Simulation summary

LaNi3Ga2 (P6/mmm); r2SCAN; net magnetic moment μ: 0.00 Bohr magnetons per atom
PbFCl-type BrGdO; PBE; net magnetic moment μ: 0.00 Bohr magnetons per atom
tetragonal FRbS2V2 (#123); r2SCAN; net magnetic moment μ: 0.00 Bohr magnetons per atom
CaZnIn (P-62m); r2SCAN; net magnetic moment μ: 0.00 Bohr magnetons per atom
tetragonal B2MoSiTi4 (#140); r2SCAN; net magnetic moment μ: 0.00 Bohr magnetons per atom
orthorhombic CaGeRa (#62); r2SCAN; net magnetic moment μ: 0.00 Bohr magnetons per atom
orthorhombic CaCr2MnO6 (#38); PBEsol; net magnetic moment μ: 0.30 Bohr magnetons per atom
ScNi4B2 (P42/mnm); r2SCAN; net magnetic moment μ: 0.00 Bohr magnetons per atom
orthorhombic Bi3Na3Tl4 (#65); r2SCAN; net magnetic moment μ: 0.00 Bohr magnetons per atom
monoclinic CoKO4Sn (#11); r²SCAN+U; net magnetic moment μ: 0.00 Bohr magnetons per atom
orthorhombic Fe2MgO4 (#63); r²SCAN+U; net magnetic moment μ: 0.00 Bohr magnetons per atom; vs measured: Fe2MgO4 (spinel, Fd-3m): saturation moment per atom = 0.157 μB
Hf2Ta2Sn (R-3m); r2SCAN; net magnetic moment μ: 0.00 Bohr magnetons per atom
orthorhombic Ba2O6OsSc (#63); r2SCAN; net magnetic moment μ: 0.00 Bohr magnetons per atom
NdAgSe2 (P-421m); r²SCAN+rVV10 (remark: 4f moments left out); net magnetic moment μ: 0.00 Bohr magnetons per atom
triclinic AsHO3 (#1); r²SCAN+rVV10; net magnetic moment μ: 0.00 Bohr magnetons per atom
monoclinic CrF5Mn (#15); r2SCAN; net magnetic moment μ: 0.00 Bohr magnetons per atom
tetragonal Bi2F2NiTh2 (#115); r2SCAN; net magnetic moment μ: 0.00 Bohr magnetons per atom
orthorhombic Ir2NbNi4Ta (#38); r2SCAN; net magnetic moment μ: 0.00 Bohr magnetons per atom
cubic Ru2SnU (#225); PBE; net magnetic moment μ: 0.50 Bohr magnetons per atom
rhombohedral AcO6Ra2Sb (#148); r2SCAN; net magnetic moment μ: 0.00 Bohr magnetons per atom
Mn(CN)2 (P-43m); r²SCAN+rVV10; net magnetic moment μ: 0.00 Bohr magnetons per atom
6R-CaGe2 (R-3m); r2SCAN; net magnetic moment μ: 0.00 Bohr magnetons per atom
trigonal HfO6Ti2 (#149); r²SCANh; net magnetic moment μ: 0.00 Bohr magnetons per atom
trigonal F3La (#165); r2SCAN; net magnetic moment μ: 0.00 Bohr magnetons per atom
orthorhombic FFeO (#29); r²SCAN+U; net magnetic moment μ: 0.00 Bohr magnetons per atom
orthorhombic Se3TaTl (#20); r²SCAN+rVV10; net magnetic moment μ: 0.00 Bohr magnetons per atom
LiV2F6 (P312); r²SCAN+U; net magnetic moment μ: 0.56 Bohr magnetons per atom
monoclinic BeNi4W (#12); r2SCAN; net magnetic moment μ: 0.00 Bohr magnetons per atom
monoclinic C2CuMnO6 (#14); r²SCAN+U (remark: the magnetic order is undecided); net magnetic moment μ: 0.40 Bohr magnetons per atom
orthorhombic LiLuPb (#62); r2SCAN; net magnetic moment μ: 0.00 Bohr magnetons per atom
tetragonal As2F2FeMnSr2 (#137); r2SCAN (remark: the magnetic order is undecided); net magnetic moment μ: 0.12 Bohr magnetons per atom
cubic AlLa3O (#221); PBEsol; net magnetic moment μ: 0.00 Bohr magnetons per atom